DFT results

dhcp neodymium, neutral single vacancy, Wyckoff position 2a at (0, 0, 0), Nd-rich limit by DFT-r2SCAN => E_f 1.78 eV
Er3K4O8Sc (R-3m), scandium-site vacancy by r2SCAN with HSE06 band edges (remark: 4f levels left out) => (2-/3-) CTL above the VBM 2.10 eV, (2-/3-) CTL below the CBM 3.40 eV
La2TiO5 (Pnma), Cl on O's site, site 4c at 0.26 0.25 0.38 by r2SCAN with HSE06 band edges => PL FWHM (300 K, hole capture, initial charge 0) 0.71 eV
SrNiGe (Pnma), (001) surface, ending in Sr over Ge by DFT-r2SCAN => Δz of surface Sr (positive away from the slab center) -0.08 angstrom
rutile SnO2 (P42/mnm), Ga on Sn's site next to In on Sn's site by DFT-HSE06 => binding energy E_b ((Ga_Sn–In_Sn) (q = -1) formed from Ga_Sn (q = 0) + In_Sn (q = -1), positive means attraction) 0.33 eV, binding energy E_b ((Ga_Sn–In_Sn) (q = -2) formed from Ga_Sn (q = -1) + In_Sn (q = -1), positive means attraction) -0.35 eV
Ca9CdO10 (C2/m), oxygen interstitial by r2SCAN with HSE06 band edges => number of unpaired electrons (q = +1) 1, number of unpaired electrons (q = 0) 0.00, number of unpaired electrons (q = -2) 0.00
BaMg2Sn2 (P4/nmm), (100) face, terminated by BaMg2Sn2 over BaMg2Sn2 by DFT-r2SCAN => surface formation energy 0.71 J m⁻²
Bi2ClGdO4 (P4/mmm), (001) face, terminated by a half layer of Cl over Bi, from the bulk band edges by DFT-HSE06 => electron affinity (EA) 5.07 eV
N6Sc5Y (C2/m), (111) face, terminated by Sc2N2 over YScN2 by DFT-r2SCAN => mean tensile surface stress (τ_11 + τ_22)/2 0.6 N/m
BaO2Sr (R-3m), hole self-trapping by DFT-r2SCAN => trapping energy E_trap 0.42 eV, energy level above the valence band maximum 1.57 eV, energy cost of the lattice distortion 1.15 eV
B4LaOs4 (P4_2/n), (100) face, terminated by B over B and Os by DFT-r2SCAN => work function φ 5.01 eV
M'-LuTaO4 (P2/c), (11-1) surface, ending in O over O, O and TaO by DFT-r2SCAN => surface formation energy 1.03 J m⁻²
B2 TlYb, (110) face, terminated by TlYb over TlYb by DFT-r2SCAN => Δz of surface Yb (positive away from the slab center) 0.01 angstrom, Δz of surface Tl (positive away from the slab center) 0.05 angstrom
HfO2 (Pca21), Sc on Hf's site next to Si on Hf's site by DFT-HSE06 (remark: the host may rearrange around Sc_Hf–Si_Hf(+1); the host may rearrange around Sc_Hf–Si_Hf(+2)) => (2+/1+) CTL above the VBM 0.49 eV, (2+/1+) CTL below the CBM 5.59 eV
Ca5O6Sr (C2/m), (111) face, terminated by Ca2O2 over SrCaO2 by DFT-r2SCAN => surface formation energy 1.21 J m⁻²
PtI3 (C2/c), F on I's site, site 8f at 0.13 0.43 0.14, in equilibrium with the phases into which the crystal would decompose by r2SCAN+rVV10 with HSE06 band edges => ΔH_f (E_F = E_VBM + E_g/2) 0.31 eV
anatase titania, complex formed by a hydrogen interstitial defect and an oxygen-site vacancy by DFT-HSE06 (remark: the atom fills the vacancy; shallow levels aren't counted) => lowest charge at which the defect is stable 1 e
P4SiSnZn2 (I-4), lithium at the zinc position, Wyckoff position 2c at (0, 0.5, 0.25), growth conditions giving the defect its lowest formation energy by r2SCAN with HSE06 band edges => ΔH_f (E_F = E_VBM + E_g/2) 0.30 eV
BiO3Sr (P2_1/c), hole self-trapping by DFT-r2SCAN (remark: no self-trapped carrier was found) => trapping energy E_trap 0.00 eV
SrCaN2 (C2/m), (31-1) surface, ending in Ca over Sr2N4, from the bulk band edges by DFT-r2SCAN => ionization energy 2.62 eV
Bi2CaO4 (C2/c), hydrogen interstitial defect by DFT-HSE06 => (1+/1-) CTL above the VBM 3.15 eV, (1+/1-) CTL below the CBM 0.52 eV
Cu2HfSTe2 (C2/m), nitrogen at the tellurium position, 4i site at (0.07, 0, 0.79), under the growth conditions most favorable for the defect by r2SCAN with HSE06 band edges => E_f(q = 0, E_F = E_VBM) 1.84 eV, E_f(q = -1, E_F = E_VBM) 1.85 eV
In3Mg (Pm-3m), (110) face, terminated by a half layer of MgIn over 2 In by DFT-r2SCAN => work function φ 3.83 eV
Ca2NF (Fd-3m), Mn on Ca's site by r2SCAN with HSE06 band edges => number of unpaired electrons (q = +3) 0.00, number of unpaired electrons (q = +2) 3, number of unpaired electrons (q = -1) 4, number of unpaired electrons (q = -2) 5, number of unpaired electrons (q = -3) 4